DFT results

compound & case & method & remark & result \\
\hline
fragmentation of an isolated Rh(CO)3(NO) molecule into Rh(CO)3⁻ and NO upon electron attachment & - & B2GP-PLYP-D3(BJ)//ωB97X-D3(BJ) & not checked against measurements & Eth (thermochemical, 0 K) -0.38 eV \\
amorphous In-Ga-Zn oxide (In:Ga:Zn = 1:3:2) & Ga atom (neighbours O at 1.81, 1.83, 1.89 and 1.91 Å; nearest metal In at 3.03 Å), defect-free, quenched sample 4 & r2SCAN & not checked against measurements; a learned potential made the glass & ΔEB(Ga 1s, initial state) with respect to the pristine-film Ga average -0.01 eV \\
gas-phase reaction Mo(OMe)6 → Mo(OMe)5 + OMe & - & a collision-limit estimate on ωB97M-V//PBE0-D3(BJ) & not checked against measurements; unsure, as CCSD(T) disagrees & upper bound on log10(k∞/s⁻¹) at 200 °C -2.2; upper bound on log10(k∞/s⁻¹) at 300 °C 1.7; upper bound on log10(k∞/s⁻¹) at 400 °C 4.4 \\
N dangling bond (backed by two Si) with added H near the interface of SiO2 on Si3N4 & 5.1 Å into the amorphous Si3N4 from interface 1 & HISS & one site in one model; a lower structure may be missing; not checked against measurements & Eb(H) at constant q = 0 (vs. free H atom, Eb > 0 means bound) 4.85 eV; energy released on binding a free H atom, with the Fermi level at the valence-band maximum of amorphous Si3N4 4.85 eV; binding energy with respect to atomic H (positive = exothermic binding) at EF = EV + Eg/2 of amorphous Si3N4 4.03 eV; energy gain on capture of a free H atom (positive if bound), Fermi level at the a-Si3N4 conduction band minimum 0.05 eV \\
SiMe3(NMe2) adsorbed on bare CoSi2(111), ending in a Si-Co-Si trilayer & coverage 0.91 per nm², intact & rev-vdW-DF2 & not checked against measurements & binding energy to the surface (negative if bound) -0.96 eV \\
amorphous In-Ga oxide (In:Ga = 1:1) & In atom (bonded to 5 O; 3.55 Å from the defect) at interstitial H (charge -1; as H on metal; nearest metals Ga at 1.8 Å, In at 2.0 Å, In at 2.7 Å, In at 3.1 Å and In at 3.4 Å) & r2SCAN & not checked against measurements; a learned potential made the glass; usually not the lowest form at this charge; includes a lasting rearrangement of the glass; without the cell's charged background, about 0.2 eV higher per unit of positive charge; with the core hole its sign may differ & ΔEB(In 1s, initial state) with respect to the pristine-film In average -0.08 eV; initial-state indium 1s core-electron binding energy minus that of the same atom without the defect 0.11 eV \\
reaction 4 [Al(N(CH3)2)3]2(g) + Ta(CH3)3Cl2(g) → Al3Ta(s) + 3 Al(N(CH3)2)2(CH3)(g) + 2 Al(N(CH3)2)2Cl(g) + 7 HN(CH3)2(g) + 7 CH3NCH2(g) & - & ωB97M-V with measured sublimation enthalpies and rev-vdW-DF2's formation energy of the solid & this method missed its lab check & heat of reaction at 298 K (ΔH) 17.53 eV \\
clean Si(001)-(2×1) with its surface layer replaced by As & reaction As2(g) → As2* (adsorption of a growth species), 2.36 nm² cell & RPBE//r²SCAN+rVV10 & not checked against measurements; includes a rearrangement of the surface & ΔE_ads (negative when energetically favorable) 0.19 eV \\